First-principles data

B$_{2}$O$_{3}$ (boron trioxide) (Cc) was studied in r²SCAN+rVV10, where its formation energy equals -2.52 eV/atom. As measured, B2O3 (α (hexagonal), P3121) has a formation enthalpy of -1272.8 kJ/mol (single crystal).
CaTi$_{2}$Te$_{5}$ (Cmcm) was studied in r2SCAN, where its mean atomic volume equals 29.0 Å^3/atom.
Within r2SCAN, Ni$_{3}$AlSn (Pnma) is found to have a formation energy of -0.33 eV/atom.
Within r²SCAN+rVV10, AgBiRuO$_{4}$ (P$\bar{1}$) is found to have a density ρ of 8.49 g/cm3, a formation energy ΔE$_{cp}$ relative to the most competing phases of 98 meV per atom, a cohesion energy of 4.39 eV/atom and an electronic density of states at the Fermi level N(E$_{F}$) of 0.29 per eV per atom.
Within r2SCAN, MnTiO4 (I41md) is found to have a bulk modulus K of 242 GPa.
Within r²SCAN+U, Fe$_{3}$TiO$_{5}$F$_{3}$ (Pm) is found to have a calculated E$_{g}$ (direct) of 2.41 eV.
Within r2SCAN, Y$_{2}$MoFe$_{3}$ (R$\bar{3}$m) is found to have a G of 43 GPa and a modulus of elasticity of 113 GPa.
InRhTiO$_{5}$ (P2$_{1}$/c) was studied in r2SCAN, where its mean atomic volume equals 11.2 Å^3/atom.
Within isotropic Eliashberg theory in PBEsol, chromium aluminum carbide MAX phase (P6$_{3}$/mmc) is found to have an isotropic Migdal–Eliashberg critical temperature of 0.0 K.
Within r²SCAN+rVV10, cubic SrVO$_{3}$ is found to have a formation energy of -3.11 eV/atom.
Within r²SCAN+rVV10, As$_{2}$Se$_{2}$S (C2/m) is found to have a net magnetization of 0.00 μB/atom.
Within r2SCAN, CuO (copper(II) oxide) (Cccm) is found to have a formation energy of -0.67 eV/atom. In the lab, CuO (tenorite, C2/c) shows a formation enthalpy of -157.3 kJ/mol (298 K).